Calculated properties

a calculation of effective masses (r2SCAN on HSE06's structure, without spin-orbit coupling) predicts that LiCaAs [Pnma] has an average effective mass of holes of 0.44 m_e, an electron density-of-states effective mass of 1.33 m_e, an effective electron mass m_n* in the direction of lowest mass of 0.36 m_e, an electron effective mass in the heaviest direction of 1.29 m_e, a CB to CB+1 separation ΔE at the CBM k-point of 0.53 eV and a m*_DOS,h of 0.51 m_e.
r2SCAN+rVV10 gives CaHgOBr2 [P21/m] a cell volume per atom of 25 A^3/atom.